First-principles data

At the HSE06 hybrid DFT level, HgSiTe3 in C2/m, no. 12 shows a calculated least direct gap of 0.96 eV.

According to r2SCANh, Ba2(SeO3)(SeO4) in P21/m has a calculated least direct gap of 5.41 eV, a density of 5.00 g/cm³ and an energy above competing phases of 24 meV/atom.

At the HSE06 hybrid DFT level, Na3Lu2Cl9 in P1, no. 1 shows a calculated least direct gap of 6.66 eV.

At the PBE0 level, Ba5Pb11F32 in Pm, no. 6 shows a calculated least direct gap of 6.73 eV, a density of 7.18 g/cm³ and an energy above competing phases of 22 meV/atom.